{"compound": "wz-AlN with Zr and compensating vacancies on 18.8% and 6.25% of the cation lattice sites, respectively", "system": "stress-free, Al36Zr9N48 SQS supercell, one configuration, monodomain", "method": "r²SCAN+rVV10", "e33^clamped-ion [C/m2]": -0.41, "ion-relaxation contribution to e33 [C/m2]": 2.33, "clamped-ion elastic constant C33 [GPa]": 407}
{"compound": "bare Cu(111)", "system": "reaction HfCl4 → HfCl3* + Cl* at a full inhibitor layer of pyrrole (bound by pyrrole → C4H4N* + ½ H2; 4.0 per nm²), 1.48 nm² cell, gas at 10 Pa", "method": "transition-state theory on optB88-vdW//r²SCAN+rVV10", "remark": "not checked against measurements; an unconfirmed saddle; the inhibitors move aside, over an unknown barrier; with estimated vibrations", "log k (base 10, k in s⁻¹) for the surface reaction from the adsorbed state at 250 °C": 9.3}
{"compound": "H_i defect in amorphous In-Ga oxide, cation ratio In:Ga = 1:5", "system": "S6 (180-atom structural model)", "method": "DD-PBE0", "remark": "a learned potential made the glass; not checked against measurements", "thermodynamic transition level (+1/-1) below E_C (most favorable site per charge state, only hydride configurations at q = -1) [eV]": -0.17, "depth of the thermodynamic transition level ε(+1/-1) below the CBM, using the most stable site for each charge [eV]": 0.06}
{"compound": "reaction AlH3(N(CH3)3)* → AlH2(N(CH3)3)* + H* on Al-terminated θ-CuAl2(001)", "method": "rev-vdW-DF2", "remark": "this method missed its lab check", "energy barrier for the surface reaction from the adsorbed initial state [eV]": 0.65, "transition-state level on the energy profile, with the gas-phase reactant as zero [eV]": -1.10}
{"compound": "bare TiN(100) surface", "system": "bis(tert-butylimido)bis(dimethylamido)molybdenum adsorbed on a full inhibitor layer of bis(dimethylamino)dimethylsilane (bound by SiMe2(NMe2)2 → SiC4H12N* + C2H6N*; 1.1 per nm²), in-plane cell area 1.78 nm², pressure of the gas 10 Pa", "method": "transition-state theory on rev-vdW-DF2//r²SCAN+rVV10", "remark": "not checked against measurements; with estimated vibrations", "log10(equilibrium coverage) of the molecularly adsorbed species at 250 °C, as a fraction of sites and with reactions neglected": -9.9}
{"compound": "gas-phase dissociative ionization e⁻ + FeCp(CO)2 → FeCp(CO) + CO⁺ + 2 e⁻", "method": "r²SCAN-D4//ωB97X-D3(BJ)", "remark": "not checked against measurements", "minimum energy thermochemically required for the reaction at 0 K [eV]": 15.80}
{"compound": "1L-MoS2 on polar 1L α-In2Se3", "system": "√7×√7 on 2×2 cells, rotated by 19°, the polar layer strained to fit, the polar layer's dipole away from MoS2, which lies on its sixfold side", "method": "optB86b-vdW", "remark": "not checked against measurements", "interlayer binding energy E_b [meV/Å²]": 18.73, "interlayer separation measured between the facing planes of atoms [Å]": 3.220, "electrostatic potential step ΔV (upper minus lower vacuum) [V]": -1.010}
{"compound": "COS/Co(0001), clean surface", "system": "1.19 intact molecules per nm²", "method": "rev-vdW-DF2", "remark": "the same calculation in r2SCAN+rVV10 missed its lab check; at best metastable, as a reacted form is lower in r2SCAN+rVV10", "adsorbate binding energy E_b (more negative = stronger binding) [eV]": -0.46}